YbAuSb [No. 186], (10-10) surface plane, 16.1 Å thick film
functional: r²SCAN
surface energy: 0.92 J/m2

Nb2PdSi2 [No. 127], (1 0 0) surface plane, 19.1 Å thick film
functional: WC
remark: doubtful: it includes the strain energy of another functional's geometry
surface energy: 2.59 J/m2

MnAuAg [No. 107], (1 1 0) surface plane, 11.7 Å thick film
functional: HSE
remark: doubtful: it includes the strain energy of another functional's geometry
surface energy: 0.91 J/m2

Ra2TlTaO6 [No. 225], (1 1 0) surface plane, 9.0 Å thick film
functional: HSE
surface energy: 1.05 J/m2

AgHg2AlS4 [I-42m], (100) surface, 5.8 Å film
functional: GGA-PBEsol
surface energy: 0.44 J/m2

SrMgAg2Zn2 [No. 164], (11-20) surface plane, 4.5 Å thick film
functional: MACE-MPA-0 (machine-learned potential)
surface energy: 0.70 J/m2

SrTiN2 [No. 129], (1 0 0) surface plane, 9.6 Å thick film
functional: HSE
surface energy: 1.32 J/m2

IrBiSe [No. 14], (0 0 1) surface plane, 9.5 Å thick film
functional: PET-MAD-S 1.6 (machine-learned potential)
surface energy: 0.84 J/m2

PtGeTe [Pca21], (010) surface, 12.6 Å film
functional: GGA-PBEsol
surface energy: 0.71 J/m2

gadolinium bismuthide [No. 225], (0 0 1) surface plane, 12.6 Å thick film
functional: WC
remark: doubtful: it includes the strain energy of another functional's geometry
surface energy: 0.57 J/m2

U2O2Te [I4/mmm], (101) surface, 11.1 Å film
functional: r²SCAN
remark: doubtful: it includes the strain energy of another functional's geometry
surface energy: 0.88 J/m2

MnAgAl2 [No. 123], (1 1 0) surface plane, 9.8 Å thick film
functional: GGA-PBEsol
surface energy: 1.63 J/m2

AgSbSe [No. 62], (0 1 0) surface plane, 10.7 Å thick film
functional: r²SCAN
surface energy: 0.37 J/m2

Fe4Co3Pd [No. 141], (1 1 0) surface plane, 4.1 Å thick film
functional: PET-OMat-S (machine-learned potential)
surface energy: 1.93 J/m2

Ir2Rh3 [No. 11], (0 1 0) surface plane, 7.6 Å thick film
functional: PET-OMAD-S (machine-learned potential)
surface energy: 2.86 J/m2

Ni2AgCuIn8 [No. 89], (1 1 0) surface plane, 9.3 Å thick film
functional: BEEF-vdW
remark: doubtful: it includes the strain energy of another functional's geometry
surface energy: 0.51 J/m2